Computed values

LaIrCu4 (Cmmm) by r2SCAN meta-GGA → absorptive part of the interband relative permittivity at 3 eV 12, absorptive part of the interband relative permittivity at 5 eV 6.1
Pd7InSn2 (I4/mmm) by r2SCAN meta-GGA → absorptive part of the interband relative permittivity at 0.5 eV 84, absorptive part of the interband relative permittivity at 0.75 eV 27, absorptive part of the interband relative permittivity at 1 eV 23, absorptive part of the interband relative permittivity at 1.25 eV 24, absorptive part of the interband relative permittivity at 1.5 eV 24, absorptive part of the interband relative permittivity at 2 eV 18
Mg4RuPtGe2 (P-6m2) by r2SCAN meta-GGA → absorptive part of the interband relative permittivity at 0.5 eV 9.0, absorptive part of the interband relative permittivity at 0.75 eV 12, absorptive part of the interband relative permittivity at 1 eV 26, absorptive part of the interband relative permittivity at 1.25 eV 28, absorptive part of the interband relative permittivity at 1.5 eV 13, absorptive part of the interband relative permittivity at 2 eV 15
GeIrS3 (P21/m) by r2SCAN+rVV10 → absorptive part of the interband relative permittivity at 0.5 eV 3.8, absorptive part of the interband relative permittivity at 0.75 eV 7.5, absorptive part of the interband relative permittivity at 1 eV 8.2, absorptive part of the interband relative permittivity at 1.25 eV 11, absorptive part of the interband relative permittivity at 1.5 eV 10, absorptive part of the interband relative permittivity at 2 eV 11
TiRh6Ir (Fm-3m) by r2SCAN meta-GGA → absorptive part of the interband relative permittivity at 3 eV 20, absorptive part of the interband relative permittivity at 5 eV 6.8
ScTaAl2 (Pmmm) by r2SCAN meta-GGA → absorptive part of the interband relative permittivity at 0.5 eV 48, absorptive part of the interband relative permittivity at 0.75 eV 38, absorptive part of the interband relative permittivity at 1 eV 32, absorptive part of the interband relative permittivity at 1.25 eV 28, absorptive part of the interband relative permittivity at 1.5 eV 22, absorptive part of the interband relative permittivity at 2 eV 17
Mo2Ni9Zn (P4/mmm) by r2SCAN meta-GGA → absorptive part of the interband relative permittivity at 0.5 eV 57, absorptive part of the interband relative permittivity at 0.75 eV 64, absorptive part of the interband relative permittivity at 1 eV 58, absorptive part of the interband relative permittivity at 1.25 eV 55, absorptive part of the interband relative permittivity at 1.5 eV 56, absorptive part of the interband relative permittivity at 2 eV 41
TaNbGe (Pnma) by r2SCAN meta-GGA → absorptive part of the interband relative permittivity at 0.5 eV 63, absorptive part of the interband relative permittivity at 0.75 eV 48, absorptive part of the interband relative permittivity at 1 eV 39, absorptive part of the interband relative permittivity at 1.25 eV 35, absorptive part of the interband relative permittivity at 1.5 eV 29, absorptive part of the interband relative permittivity at 2 eV 24
YScSbSe (R3m) by r2SCAN+rVV10 → absorptive part of the interband relative permittivity at 0.5 eV 1.5, absorptive part of the interband relative permittivity at 0.75 eV 10, absorptive part of the interband relative permittivity at 1 eV 17, absorptive part of the interband relative permittivity at 1.25 eV 18, absorptive part of the interband relative permittivity at 1.5 eV 15, absorptive part of the interband relative permittivity at 2 eV 12
Ti2ZnC MAX phase by r2SCAN meta-GGA → absorptive part of the interband relative permittivity at 0.5 eV 47, absorptive part of the interband relative permittivity at 0.75 eV 43, absorptive part of the interband relative permittivity at 1 eV 26, absorptive part of the interband relative permittivity at 1.25 eV 17, absorptive part of the interband relative permittivity at 1.5 eV 16, absorptive part of the interband relative permittivity at 2 eV 12
V3Fe (Pm-3n) by r2SCAN meta-GGA → absorptive part of the interband relative permittivity at 3 eV 18, absorptive part of the interband relative permittivity at 5 eV 11
BaNi4In6 (I-42m) by r2SCAN meta-GGA → absorptive part of the interband relative permittivity at 0.5 eV 22, absorptive part of the interband relative permittivity at 0.75 eV 25, absorptive part of the interband relative permittivity at 1 eV 36, absorptive part of the interband relative permittivity at 1.25 eV 39, absorptive part of the interband relative permittivity at 1.5 eV 34, absorptive part of the interband relative permittivity at 2 eV 27